Calculated properties

crystal  space group  functional  remark  ΔH_mix relative to AgCNS (Pnnm) and AuCNS (Pnnm) [meV/atom]
Ag3AuC4N4S4  Pm  PBEsol  doubtful: the cell and its end members may not have kept one structure  5.912